When 2H-MoTe2 (P63/mmc) (at 2 GPa) is calculated with HSE06, the calculated bandgap is 1.03 eV. In the lab, MoTe2 (P63/mmc) at ambient pressure shows a band gap of 1.0 eV (indirect, bulk). When CsCaLaCl6 (P312) (at the lattice parameters of CsCaLaBr6) is calculated with r2SCAN, the average nearest-neighbor distance ⟨dNN⟩ is 2.920 Å and the mean bond length between the Cl site and its 2 nearest neighbours is 2.821 Å.